Computed values

Within MACE-MPA-0 (machine-learned potential), N_{O} (site 1 of 6) in CdHg2SeO6 (P-1, No. 2) (substituted fraction x = 1/24) is found to have a ΔE_sub of 4.00 eV.

S substituting for P (site 1 of 3) in Ca2Ir3RhP4 (C222) (1 in 12) was studied in LDA (remark: doubtful: it includes the strain energy of another functional's geometry), where its ΔE_sub equals 0.41 eV.

Zn_{In} in In2BP3 (I-4m2, No. 119) (substituted fraction x = 1/10) was studied in mBEEF (remark: doubtful: it includes the strain energy of another functional's geometry), where its ΔE_sub equals 0.09 eV.

Ag_{Mg} in wurtzite MgSe (P6_3mc, No. 186) (substituted fraction x = 1/24) was studied in OFR2 (remark: doubtful: it includes the strain energy of another functional's geometry), where its ΔE_sub equals 3.54 eV.

Within HSE06, Eu_{Sr} in SrSi2 (R-3m, No. 166) (substituted fraction x = 1/8) is found to have a ΔE_sub of -0.19 eV.

Bi_{Sn} in Cu2Sn (P4/nmm, No. 129) (substituted fraction x = 1/8) was studied in PET-OMAD-S (machine-learned potential), where its ΔE_sub equals 0.41 eV.

As_{Ge} in BaAuAl2Ge (I4mm, No. 107) (substituted fraction x = 1/5) was studied in r²SCAN, where its ΔE_sub equals -0.49 eV.

In_{Ga} in Fe5Ga (C2/m, No. 12) (substituted fraction x = 1/4) was studied in GGA-PBEsol, where its ΔE_sub equals 1.47 eV.

Re_{Al} (site 2 of 2) in D022 VAl3 (substituted fraction x = 1/27) was studied in r²SCAN, where its ΔE_sub equals 1.57 eV.

Within GGA-PBEsol, S_{N} (next to 2 Hf and 4 Zr) in Hf2Zr2N3 (P-1, No. 2) (substituted fraction x = 1/12) is found to have a ΔE_sub of 2.11 eV.

Cu_{Pt} in RuPtNi2Al4 (P4/mmm, No. 123) (substituted fraction x = 1/4) was studied in HSE06 (remark: doubtful: it includes the strain energy of another functional's geometry), where its ΔE_sub equals 2.11 eV.

Te substituting for As in AlB3P3As (Pm) (1 in 8) was studied in SCAN+rVV10 (remark: doubtful: it includes the strain energy of another functional's geometry), where its ΔE_sub equals 2.43 eV.

Within PET-OMat-S (machine-learned potential), B_{Al} (site 6 of 6) in Al6PAsSb4 (P1, No. 1) (substituted fraction x = 1/24) is found to have a ΔE_sub of 2.21 eV.

Ta_{Nb} in Zr5NbCN5 (P4/mmm, No. 123) (substituted fraction x = 1/4) was studied in MACE-MPA-0 (machine-learned potential), where its ΔE_sub equals 0.07 eV.

Ga_{Si} in Ge5Si (P31m, No. 157) (substituted fraction x = 1/6) was studied in r²SCAN (remark: doubtful), where its ΔE_sub equals -0.07 eV.

P_{S} (3-fold site) in AgPbAsS3 (P2_1/c, No. 14) (substituted fraction x = 1/12) was studied in GGA-PBEsol, where its ΔE_sub equals 1.43 eV.